{"compound": "SrNi2Si2N", "space_group": "I4/mmm", "system": "neutral Si-on-Ni antisite, 30-atom cell, from the pure elements", "method": "hybrid DFT (HSE06)", "remark": "doubtful: it includes the strain energy of another functional's geometry", "formation energy [eV]": 1.27}
{"compound": "ordered InP0.5Sb0.5", "space_group": "Pm", "system": "neutral Sb interstitial (Sb(i)), 24-atom cell, from the pure elements", "method": "DFT-LDA", "remark": "doubtful: it includes the strain energy of another functional's geometry", "formation energy [eV]": 2.21}
{"compound": "Zr3Nb4N7", "space_group": "Cm", "system": "neutral Zr vacancy (site 2 of 3), 42-atom cell, from the pure elements", "method": "DFT (PBEsol)", "formation energy [eV]": 2.87}
{"compound": "B8PAs6Sb", "space_group": "Cm", "system": "neutral As vacancy (site 4 of 6), 32-atom cell, from the pure elements", "method": "r2SCAN+D3(BJ)-ATM", "remark": "doubtful: it includes the strain energy of another functional's geometry", "formation energy [eV]": 5.96}
{"compound": "V5Ru6Si", "space_group": "Cmmm", "system": "neutral vanadium vacancy defect (Va(V)) (next to 8 Ru), 36-atom cell, from the pure elements", "method": "DFT (r2SCAN)", "formation energy [eV]": 1.46}
{"compound": "BaMg2PtSi", "space_group": "I4mm", "system": "neutral Mg vacancy defect (Vac(Mg)), 25-atom cell, from the pure elements", "method": "r2SCAN+SOC", "remark": "doubtful: it includes the strain energy of another functional's geometry", "formation energy [eV]": 1.98}
{"compound": "AgCuS (silver copper sulfide)", "space_group": "Cmcm", "system": "neutral Cu-on-Ag antisite (Cu(Ag)), 24-atom cell, from the pure elements", "method": "DFT (PBEsol)", "formation energy [eV]": 0.04}
{"compound": "La5PSe4", "space_group": "I4/mmm", "system": "neutral Se interstitial (Se(i)), 30-atom cell, from the pure elements", "method": "DFT-LDA", "remark": "doubtful: it includes the strain energy of another functional's geometry", "formation energy [eV]": 0.29}
{"compound": "AgCuHgSnTe4", "space_group": "I-4", "system": "neutral Sn vacancy, 32-atom cell, from the pure elements", "method": "DFT (PBEsol)", "formation energy [eV]": 2.24}
{"compound": "ordered GaP0.75Sb0.25", "space_group": "I-42m", "system": "neutral Ga-on-P antisite (Ga(P)) (site 2 of 2), 32-atom cell, from the pure elements", "method": "DFT (r2SCAN)", "remark": "doubtful", "formation energy [eV]": 2.00}
{"compound": "ZrTaSe2Te2", "space_group": "P-3m1", "system": "neutral Ta-on-Te antisite (Ta(Te)), 24-atom cell, from the pure elements", "method": "r2SCAN+D3(BJ)", "formation energy [eV]": 3.20}
{"compound": "RuIrPd", "space_group": "P3m1", "system": "neutral Ir vacancy defect (Vac(Ir)) (site 1 of 2), 54-atom cell, from the pure elements", "method": "DFT (r2SCAN)", "formation energy [eV]": 2.18}
{"compound": "Sc2Rh3Ga", "space_group": "P-3m1", "system": "neutral Rh vacancy defect (Vac(Rh)) (next to 3 Ga and 5 Sc), 36-atom cell, from the pure elements", "method": "PET-MAD-S 1.6 (machine-learned potential)", "formation energy [eV]": 1.67}
{"compound": "Nb2RhAl3", "space_group": "P63/mmc", "system": "neutral Nb vacancy defect (Vac(Nb)), 36-atom cell, from the pure elements", "method": "DFT (PBEsol)", "formation energy [eV]": 3.57}
{"compound": "ordered Mg0.5Cd0.5Se", "space_group": "Pmc21", "system": "neutral Se vacancy defect (Vac(Se)) (site 2 of 2), 32-atom cell, from the pure elements", "method": "DFT (r2SCAN)", "formation energy [eV]": 3.51}
{"compound": "HfTi3Mo4C8", "space_group": "P2/m", "system": "neutral Hf-on-Ti antisite (Hf(Ti)) (site 2 of 2), 32-atom cell, from the pure elements", "method": "r2SCAN-L", "remark": "doubtful: it includes the strain energy of another functional's geometry", "formation energy [eV]": 0.13}